We ran r2SCAN meta-GGA on Cd$_{3}$ZnS$_{2}$Te$_{2}$ [P3m1, #156] and found that its calculated widest DOS gap near the Fermi level E$_{F}$ is 0.547 eV and its calculated E$_{LUMO}$ − E$_{HOMO}$ is 0.547 eV.
When a neutral nickel antisite on the arsenic site in NiZnAs [F$\bar{4}$3m, #216] (supercell size: 24 atoms) is calculated with PBEsol+DMFT, the maximum dynamically screened moment of a d shell in the paramagnetic state is 0.284 Bohr magnetons and the largest equal-time local magnetic moment of any d shell is 0.988 Bohr magnetons.
We ran MACE-MPA-0 (machine-learned potential) on the neutral oxygen vacancy (next to 2 Ga and 1 Ta) in Ga$_{2}$TaSbO$_{8}$ [Cmmm, #65] (pure-element reservoirs, 24-atom supercell) and found that its formation energy is 4.12 eV.
We ran GGA-PBEsol on SrMgAl2Si2 [P-3m1] and found that its cell volume per atom is 20.1 Å³ per atom.
When Cd$_{2}$Zn$_{2}$Se$_{3}$Te [R3m, #160] is calculated with Stillinger-Weber (force field), the compression modulus is 62 GPa.
We ran BEEF-vdW on BaGaAlTe$_{4}$ [P4/nbm, #125] and found that its hole effective mass (harmonic mean over directions) is 0.690 m₀.
When the (001) surface of TaNb2Ge6 [C222] (13.5 Å film) is calculated with GGA-PBEsol, the calculated bandgap is 0.00 eV.
We ran AM05 on NaScIn$_{2}$Cl$_{6}$ [R3, #146] and found that its calculated widest DOS gap near the Fermi level E$_{F}$ is 3.032 eV and its calculated E$_{LUMO}$ − E$_{HOMO}$ is 3.032 eV.
We ran PET-OMAD-S (machine-learned potential) on a palladium-on-germanium substitution in alpha-PbO2-type GeO$_{2}$ [Pbcn, #60] (1-in-8 replacement) and found that its substitutional energy is 4.22 eV.
We ran r2SCAN meta-GGA on beta-W-type Nb$_{3}$In and found that its unit-cell edge length a is 5.307 Å, its volumetric mass density is 8.742 g/cm³, its mean distance to the closest neighbouring atom is 2.732 Å and its average nearest-neighbor distance around In (CN = 12) is 2.967 Å. Measurements on it find a = 5.303 Å (A15, high-pressure phase).
When a 2D form of PtSnNb$_{2}$S$_{8}$ [Pm, #6] (1 monolayer) is calculated with HSE06 hybrid DFT, the calculated bandgap is 0.00 eV.
When La substituting for Ba in Ba2CuGa3Ge4 [P-4m2] (25% La) is calculated with r2SCAN meta-GGA (remark: doubtful), the electronic density of states near the Fermi level (within about 0.4 eV) is 0.318 states/eV per atom.
When a neutral copper antisite on the chromium site in CrCu$_{7}$ [Fm$\bar{3}$m, #225] (supercell size: 32 atoms) is calculated with r2SCAN+rVV10, the electronic density of states near the Fermi level (within about 0.4 eV) is 0.323 states/eV per atom, the degree of spin polarisation around E$_{F}$ is -7.43 %, the total spin moment per cell is 12.6 Bohr magnetons and the maximum site-projected spin moment is 3.526 Bohr magnetons.
We ran HSE06 hybrid DFT on Ru$_{2}$Rh$_{3}$Co$_{5}$ [P3m1, #156] and found that its electronic density of states near the Fermi level (within about 0.4 eV) is 0.575 states/eV per atom, its degree of spin polarisation around E$_{F}$ is -6.22 % and its maximum site-projected spin moment is 2.314 Bohr magnetons.
When a neutral niobium interstitial in YNb$_{2}$Ru$_{3}$ [P4/mmm, #123] (supercell size: 24 atoms) is calculated with optB88-vdW, the electronic density of states near the Fermi level (within about 0.4 eV) is 0.824 states/eV per atom.
When a manganese-on-magnesium substitution in spinel Mg$_{2}$VO$_{4}$ (1-in-8 replacement) is calculated with r2SCAN meta-GGA, the degree of spin polarisation around E$_{F}$ is 99.97 %, the total spin moment per cell is 9 Bohr magnetons and the maximum site-projected spin moment is 4.049 Bohr magnetons.
We ran optB88-vdW on a neutral Cu-on-Ti antisite (8-fold site) in Ti3Co4Cu [R-3m] (32-atom cell) and found that its electronic density of states near the Fermi level (within about 0.4 eV) is 0.674 states/eV per atom.
We ran MS-B86bl on a neutral sulfur interstitial in Al$_{2}$SSe$_{2}$ [Imm2, #44] (pure-element reservoirs, 45-atom supercell) (remark: doubtful: it includes the strain energy of another functional's geometry) and found that its formation energy is 1.19 eV.
When Mg$_{2}$Cu$_{4}$Si$_{2}$S$_{2}$SbTe$_{5}$ [P1, #1] (middle dopant pair) is calculated with HSE06 hybrid DFT (remark: doubtful: it includes the strain energy of another functional's geometry), the E(pair) − E(isolated defects) is -0.321 eV.
When Ir$_{4}$Pt$_{4}$Cu$_{3}$Ni$_{3}$ [P1, #1] is calculated with PET-OMat-S (machine-learned potential), the polycrystalline transverse sound velocity is 2.351 km/s and the Debye temperature derived from elastic moduli is 328.2 K.
When a palladium-on-iridium substitution in pyrite-type IrO$_{2}$ (1-in-16 replacement) is calculated with HSE06 hybrid DFT, the substitutional energy is 1.32 eV.
We ran r2SCAN meta-GGA on the (100) surface of U2Rh2In [P4/mbm] (3.8 Å film) (remark: doubtful: it includes the strain energy of another functional's geometry) and found that its surface energy γ is 1.56 J/m2.
When In$_{5}$GaP$_{6}$ [Cm, #8] is calculated with r2SCAN meta-GGA, the unit-cell edge length a is 17.98 Å, the lattice constant b is 4.121 Å and the unit-cell parameter c is 8.251 Å.
We ran GGA-PBEsol on a manganese-on-cobalt substitution (site 5 of 7) in Co$_{7}$Ni$_{2}$Cu [P3m1, #156] (Mn doping level: 3.57%) and found that its electronic density of states near the Fermi level (within about 0.4 eV) is 1.013 states/eV per atom, its degree of spin polarisation around E$_{F}$ is -45.80 %, its total spin moment per cell is 50.39 Bohr magnetons and its maximum site-projected spin moment is 2.418 Bohr magnetons.